* intermetallic Sr$_3$Ir$_2$Sn$_2$ [Pbcm], 193Ir Mössbauer spectroscopy: r²SCAN Ir isomer shift δ (vs. Ir metal) 0.30 mm/s
* Zr$_5$GeSb$_2$ [I4/mcm]: r²SCAN Sb quadrupolar coupling magnitude 164 MHz, highest zero-field quadrupole resonance frequency of the Sb nuclei 44.3 MHz